Computed values

With DFT-r2SCAN, we obtain for a neutral nickel-on-cobalt antisite defect in orthorhombic Ni2Co [Immm] (27-site supercell) an average outward breathing displacement of the defect's nearest neighbours of 0.008 Å and a displacement d_max of the most displaced host atom of 0.017 Å.
Calculations on lead incorporated on the indium sublattice in monoclinic AlGa2InP4 [Pm] (site fraction 1/4) with DFT (LDA) (remark: doubtful: it includes the strain energy of another functional's geometry) yield a substitution energy of 1.7 eV.
With MACE-MPA-0 (machine-learned potential), we obtain for the (100) surface plane of triclinic Al5Ag4 [P-1] (slab thickness = 4.0 Å) a surface energy per unit area of 0.9 J/m2.
Calculations on Mo substituting for Cr (14-fold site) in Cr [Pm-3n] (1 in 32) with DFT-r2SCAN yield a length of lattice vector a of 4.528 Å, a mean dopant–neighbour distance over the 14 closest atoms of 2.665 Å and a per-atom volume change ΔV/V0 of 1.299 %.
With DFT-HSE06, we obtain for a neutral vacant tellurium site (site 2 of 2) in triclinic Y6Si2AsTe3 [P-1] (36-site supercell) a DOS near EF (about ±0.4 eV) of 0.247 states/eV per atom.
With DFT-r2SCAN, we obtain for the (11-20) surface plane of hexagonal Pt2YGe [P6_3/mmc] (slab thickness = 10.8 Å) an average nearest-neighbor distance of 2.635 Å, a vertical distance between the film's topmost and bottommost nuclei of 8.638 Å and a min. internuclear distance of 2.515 Å.
Calculations on monoclinic Sb2SSeTe [P2_1/m] with HSE06+D3 yield a length of lattice vector a of 7.234 Å, a b of 4.051 Å, a lattice constant c of 10.29 Å, a density of 5.481 g/cm3, an average nearest-neighbor distance of 2.661 Å and a β (conventional cell) of 104.3 °.
Calculations on the (001) surface plane of orthorhombic AlVF5 [Immm] (slab thickness = 3.8 Å) with DFT-HSE06 yield a net magnetic moment μ of 0.4 μ_B/atom.